Simulation summary

yttrium interstitial in amorphous SiO2, charge +2, mean over cells' lowest sites; DFT (r2SCAN) (remark: this method missed its lab check; a learned potential made the glass; charge or spin leaves the guest in some cells); distance from Y to its nearest atom 2.05 Å